Calculated properties

## Mo1 S4 Ta1 in #156, wavelength: 633, thickness: 10
r2SCAN, for the best-conducting or the mean polarisation results
lowest plasmon energy for the electric field along the most conductive direction or averaged over directions: 0.86 eV
photon energy at which the imaginary part of the interband dielectric function reaches 1 (highest-conductivity polarization or polarization average): 0.85 eV

## B2 Ba1 Rh2 in #139
r2SCAN, for the best-conducting or the mean polarisation results
remark: above a zero of ε1 at 1.28 eV that is too damped to count
lowest plasmon energy for the electric field along the most conductive direction or averaged over directions: 12.09 eV

## Mo1 Nb6 Pd1 in #166
r2SCAN+rVV10, for the best-conducting or the mean polarisation results
lowest plasmon energy for the electric field along the most conductive direction or averaged over directions: 10.82 eV

## In1 Li1 Mg1 in #62
r2SCAN, for the best-conducting or the mean polarisation results
remark: above a zero of ε1 at 0.63 eV that is too damped to count
lowest plasmon energy for the electric field along the most conductive direction or averaged over directions: 11.32 eV

## Ca2 I1 Os1 Si1 in #160, wavelength: 633, thickness: 10
r2SCAN, for the best-conducting or the mean polarisation results
lowest plasmon energy for the electric field along the most conductive direction or averaged over directions: 1.20 eV
photon energy at which the imaginary part of the interband dielectric function reaches 1 (highest-conductivity polarization or polarization average): 1.30 eV

## Cd1 In1 Li1 Mg1 in #119
r2SCAN, for the best-conducting or the mean polarisation results
lowest plasmon energy for the electric field along the most conductive direction or averaged over directions: 10.81 eV

## Ge1 Te7 Y2 in #35
r2SCAN+D4, for the best-conducting or the mean polarisation results
lowest plasmon energy for the electric field along the most conductive direction or averaged over directions: 16.91 eV

## Ca1 Cd1 Sn2 in #123, wavelength: 532, thickness: 10
PBEsol, for the best-conducting or the mean polarisation results
lowest plasmon energy for the electric field along the most conductive direction or averaged over directions: 11.93 eV

## B5 Nb3 in #189
r2SCAN, for the best-conducting or the mean polarisation results
lowest plasmon energy for the electric field along the most conductive direction or averaged over directions: 23.12 eV

## As1 Cd1 Sb8 in #160
r2SCAN+rVV10, for the best-conducting or the mean polarisation results
lowest plasmon energy for the electric field along the most conductive direction or averaged over directions: 15.42 eV

## LiZrNi2 in Fm-3m
r2SCAN, for the best-conducting or the mean polarisation results
remark: above a zero of ε1 at 1.90 eV that is too damped to count
lowest plasmon energy for the electric field along the most conductive direction or averaged over directions: 14.32 eV

## Ga2 Sr1 Zn2 in #139
r2SCAN, for the best-conducting or the mean polarisation results
remark: above a zero of ε1 at 1.91 eV that is too damped to count
lowest plasmon energy for the electric field along the most conductive direction or averaged over directions: 12.34 eV

## YBiTe in P4/nmm, wavelength: 633, thickness: 10
PBE, for the best-conducting or the mean polarisation results
lowest plasmon energy for the electric field along the most conductive direction or averaged over directions: 15.29 eV

## Ag1 Cl2 O2 Os1 in #38
r2SCAN, for the best-conducting or the mean polarisation results
lowest plasmon energy for the electric field along the most conductive direction or averaged over directions: 2.54 eV

## Ga2 La1 Rh3 in #191, wavelength: 633, thickness: 10
r2SCAN+rVV10, for the best-conducting or the mean polarisation results
lowest plasmon energy for the electric field along the most conductive direction or averaged over directions: 7.51 eV

## Ca1 Hf2 Se4 in #10
r2SCAN+rVV10, for the best-conducting or the mean polarisation results
lowest plasmon energy for the electric field along the most conductive direction or averaged over directions: 1.74 eV

## S2 Th1 Y1 in #166, wavelength: 633, thickness: 10
PBEsol, for the best-conducting or the mean polarisation results
lowest plasmon energy for the electric field along the most conductive direction or averaged over directions: 15.72 eV

## Ca1 Cu2 O4 Sr1 in #38
r2SCAN, for the best-conducting or the mean polarisation results
lowest plasmon energy for the electric field along the most conductive direction or averaged over directions: 2.79 eV

## SrPdIn4 in Cmcm
r2SCAN, for the best-conducting or the mean polarisation results
lowest plasmon energy for the electric field along the most conductive direction or averaged over directions: 11.37 eV

## Ag1 Cd1 La1 in #187, wavelength: 633, thickness: 10
r2SCAN, for the best-conducting or the mean polarisation results
lowest plasmon energy for the electric field along the most conductive direction or averaged over directions: 3.83 eV

## Ba1 Sb4 Te3 in #123, wavelength: 633, thickness: 10
PBEsol, for the best-conducting or the mean polarisation results
lowest plasmon energy for the electric field along the most conductive direction or averaged over directions: 4.21 eV

## Ag5 Ba1 in #191
r2SCAN, for the best-conducting or the mean polarisation results
lowest plasmon energy for the electric field along the most conductive direction or averaged over directions: 3.36 eV

## Bi3 Pt2 in #194
r2SCAN+rVV10, for the best-conducting or the mean polarisation results
lowest plasmon energy for the electric field along the most conductive direction or averaged over directions: 15.67 eV

## AgCu2S2 in P-421m, wavelength: 633, thickness: 200
PBEsol, for the best-conducting or the mean polarisation results
remark: above a zero of ε1 at 0.40 eV that is too damped to count
lowest plasmon energy for the electric field along the most conductive direction or averaged over directions: 17.21 eV

## Nb5Te4 in I4/m
r2SCAN+rVV10, for the best-conducting or the mean polarisation results
lowest plasmon energy for the electric field along the most conductive direction or averaged over directions: 20.04 eV

## Ac2 Ge1 Te7 in #35, wavelength: 633, thickness: 10
r2SCAN, for the best-conducting or the mean polarisation results
lowest plasmon energy for the electric field along the most conductive direction or averaged over directions: 2.42 eV

## CaZnIn2 in I4/mcm
r2SCAN+rVV10, for the best-conducting or the mean polarisation results
lowest plasmon energy for the electric field along the most conductive direction or averaged over directions: 11.81 eV

## Ac1 Li1 Sb2 Se1 in #139
r2SCAN+rVV10, for the best-conducting or the mean polarisation results
remark: above a zero of ε1 at 3.00 eV that is too damped to count
lowest plasmon energy for the electric field along the most conductive direction or averaged over directions: 13.39 eV

## As1 Ba2 C6 in #164
r2SCAN+rVV10, for the best-conducting or the mean polarisation results
lowest plasmon energy for the electric field along the most conductive direction or averaged over directions: 17.37 eV

## Al1 Cu2 in #139
r2SCAN, for the best-conducting or the mean polarisation results
lowest plasmon energy for the electric field along the most conductive direction or averaged over directions: 16.23 eV

## C15 LuRh<sub>2</sub> in #227
r2SCAN, for the best-conducting or the mean polarisation results
lowest plasmon energy for the electric field along the most conductive direction or averaged over directions: 10.11 eV

## Au1 C58 K7 in #10, wavelength: 633, thickness: 10
r2SCAN, for the best-conducting or the mean polarisation results
lowest plasmon energy for the electric field along the most conductive direction or averaged over directions: 2.01 eV